Computed values

Q: What does DFT-PBE give for R8 germanium (112̄0) in R3̄ (16.0 Å film, hydrogen-capped) (remark: doubtful: it includes the strain energy of another functional's geometry)?
A: The γ (relative to bulk and molecular H₂) is 0.531 J m⁻².

Q: What does DFT-PBE give for ordered W₀.₅Mo₀.₅ (100) in Cmmm (9.5 Å film)?
A: The E_vac − EF is 4.0 eV.